First-principles data

- Rb₃Nb(O₂)₄ (space group I4̄2m, No. 121): HSE volume per atom 17 Å³/atom
- ordered Mg₀.₅Cd₀.₅O (space group R3̄m, No. 166): HSE06 with spin-orbit coupling where it matters, over all directions electron band mass 0.27 m_0
- V5SiC2 (space group I4/mcm): r²SCAN volumetric mass density 6.01 g cm⁻³, formation energy ΔEcp relative to the most competing phases 16 meV/atom, crystal binding energy relative to isolated atoms 6.02 eV/atom, total density of states (TDOS) at EF 0.39 per eV per atom
- baddeleyite-type TaON: r²SCAN volumetric mass density 10.95 g cm⁻³, formation energy ΔEcp relative to the most competing phases -55 meV/atom, crystal binding energy relative to isolated atoms 7.34 eV/atom